First-principles data

Task: estimate the transition-state theory with Eckart tunneling on ωB97M-V//ωB97X-D3(BJ) result for the gas-phase ligand exchange ReF6 + SiCl4 → ReClF5 + SiCl3F (remark: not checked against measurements; strong spin-orbit coupling is left out).
Answer: log10 of the rate constant in cm³ molecule⁻¹ s⁻¹ (100 °C, high-pressure limit) -32.2, log10 of the rate constant in cm³ molecule⁻¹ s⁻¹ (200 °C, high-pressure limit) -28.6, log10 of the rate constant in cm³ molecule⁻¹ s⁻¹ (300 °C, high-pressure limit) -26.2 and log10 of the rate constant in cm³ molecule⁻¹ s⁻¹ (400 °C, high-pressure limit) -24.5

Task: estimate the transition-state theory with Eckart tunneling on ωB97M-V//ωB97X-D3(BJ) result for the gas-phase ligand exchange Mo((CH3)3CN)2Cl2 + AlH3 → MoH((CH3)3CN)2Cl + AlH2Cl (remark: not checked against measurements; in ωB97M-V at 300 °C it's limited by collisions, so only an upper bound; overstated, as the saddle lies below the reactants; the pair may be trapped as a complex).
Answer: log10 of the rate constant in cm³ molecule⁻¹ s⁻¹ (100 °C, high-pressure limit) -9.4, log10 of the rate constant in cm³ molecule⁻¹ s⁻¹ (200 °C, high-pressure limit) -9.3, log10 of the rate constant in cm³ molecule⁻¹ s⁻¹ (300 °C, high-pressure limit) -9.3 and log10 of the rate constant in cm³ molecule⁻¹ s⁻¹ (400 °C, high-pressure limit) -9.2